DFT results

Ti5PS4 (space group P-6m2); PBEsol; bulk modulus 154 GPa
CrWO5 (space group P4/n); r2SCAN+U; bulk modulus 44 GPa
HgMoAs2Se2 (space group P3m1); r2SCAN+rVV10; bulk modulus 37 GPa
In2PS (space group I41/amd); r²SCAN; bulk modulus 78 GPa
Ca3Fe2O7 (space group P21); r²SCAN; bulk modulus 144 GPa
CsTi4Ge2Si2Te4 (space group C222); r²SCAN; bulk modulus 43 GPa
Cs6Si43H6 (space group R32); r²SCAN; bulk modulus 59 GPa
CuAu-ordered Ga2AsP; r2SCAN+rVV10; bulk modulus 82 GPa
MgSnSb2 (space group I-42d); r²SCAN; bulk modulus 40 GPa
W3O6(P2O7) (space group Amm2); r2SCAN+rVV10; bulk modulus 83 GPa
In2BiTe (space group R-3m); r²SCAN; bulk modulus 47 GPa
NaCl-type scandium monoxide; r²SCAN; bulk modulus 193 GPa
AgAl4 (space group R-3m); r²SCAN; bulk modulus 98 GPa
BaCuAs2O7 (space group P21/c); r2SCAN+U; bulk modulus 58 GPa
Pa2Ir2Sn (space group P4/mbm); r²SCAN; bulk modulus 170 GPa
Cu2ZnNiO4 (space group C2/m); r2SCAN+U; bulk modulus 170 GPa
Pt2TiO6 (space group Pbcn); r2SCAN+U; bulk modulus 240 GPa
Hf3Ti2TaN6 (space group Cm); r²SCAN; bulk modulus 273 GPa
Zr4Al2C5 (space group P-3m1); r²SCAN; bulk modulus 198 GPa
KPS2 (space group Cc); r2SCAN+rVV10; bulk modulus 20 GPa
CoPt3 (space group Pm-3m); r²SCAN; bulk modulus 243 GPa
Zn3BeTe4 (space group P-43m); r²SCAN; bulk modulus 52 GPa
Pt2HfS4 (space group I41/a); r2SCAN+rVV10; bulk modulus 136 GPa
WO3 (space group P6); r²SCAN; bulk modulus 132 GPa; vs expt.: WO3 (P21/c): bulk modulus 27 GPa